Calculated properties

compound & space group & case & theory & remark & result & observed \\
\hline
Ta3Mo3N4 & P4mm & +1% uniaxial strain along [110], other dimensions held & DFT (r2SCAN) & without LO-TO splitting & maximum zone-center phonon frequency (no LO-TO splitting) 610 cm⁻¹ & - \\
tetragonal Ge$_{2}$ZrSnO$_{6}$ & P4/mmm & - & DFT-PBE & - & volume per atom 14 Å^3/atom & - \\
Ba3BPO7 & P63mc & - & DFT (r2SCAN) & - & volume per atom 16 Å^3/atom & - \\
orthorhombic tantalum(V) oxide & Pmmn & - & HSE06@PBE & - & calculated E$_{g}$ 4.0 eV & Ta2O5 (phase not stated): band gap 4.0 eV (n-type) \\